- Si2Al [No. 123], on the lattice of Ga2Al: HSE06 hybrid DFT (remark: doubtful) average band velocity magnitude at EF 12.01 10⁵ m/s